Simulation summary

orthorhombic UHf₄N₆ (space group Cmcm, orthorhombic) | r2SCAN meta-GGA | hyperbolic window width ΔE 0.00 eV | chroma C* 21 | color coordinate L* 53 | a* 19 | b* 8.1 | lowest of the three principal plasma energies 1.68 eV
orthorhombic CuScSnS₃(010) slab (space group Cmc2₁, orthorhombic) | r2SCAN meta-GGA | surface energy σ 0.20 J/m2
hexagonal TiAl₃C₃ (space group P6₃/mmc, hexagonal) | r2SCAN, from the Fermi surface | mean free-carrier plasma frequency ω_pl 3.75 eV
orthorhombic Mg₆Au (space group Cmcm, orthorhombic) | r2SCAN meta-GGA | mean atomic volume 21.0 Å^3/atom
Pd4AuIn3 (space group P4/mmm) | r2SCAN+rVV10 | mean atomic volume 16.8 Å^3/atom
orthorhombic BiSbS₃ (space group Pnma, orthorhombic), wavelength: 980, thickness: 1500, diameter: 30, bias: 3, gap: HSE06, bands: hse06, hole mobility: 5.2 | AMSET (on HSE06's bands) (remark: with an input set by hand) | photodiode electron mobility μ_n 53.1 cm² V⁻¹ s⁻¹
MgZnSi2P4 (space group I-4) | r2SCAN meta-GGA | r2SCAN phonon thermal conductivity in the a direction at 300 K from Boltzmann transport theory 19.32 W/m-K | b-axis lattice thermal conductivity at 300 K from the Boltzmann transport equation with r2SCAN 19.32 W/m-K | lattice thermal conductivity along the c axis at 300 K (BTE, r2SCAN) 19.52 W/m-K | phonon MFP at 50% of cumulative κ_L at 300 K from the Boltzmann transport equation with r2SCAN 324.2 nm | κ_L (avg., isotopically pure, 300 K, r2SCAN-BTE) 20.01 W/m-K | 4-phonon to total scattering rate ratio for heat-carrying modes (phonon BTE, r2SCAN, 300 K) 6.0 %
monoclinic BaAl₄O₇ (space group C2/c, monoclinic) | r2SCAN meta-GGA | static dielectric constant 7.5
rhombohedral TiVC₂ (space group R-3m, rhombohedral) | r2SCAN meta-GGA | theoretical density 5.36 g/cm³ | ΔE vs. competing phases 26 meV/atom | electronic density of states at the Fermi level N(E_F) 0.40 per eV per atom
Tb3CuO6 (space group P-1), element: O, hole: whole | r2SCAN, with a whole hole | O K-edge energy at the first inflection point (full core hole) 528.3 eV | position of the first O K-edge XANES peak (full core hole) 528.7 eV | cross-section σ at the first oxygen K-edge NEXAFS peak with a full 1s hole 0.378 Mb | position of the oxygen K-edge absorption maximum in the full core-hole (FCH) approximation 536.9 eV
orthorhombic Pa₂Pt(131) slab (space group Fmmm, orthorhombic) | r2SCAN meta-GGA | electron work function 3.54 eV
Li6WN4 (space group P42/nmc) | HSE06+D3 | calculated band gap E_g 4.49 eV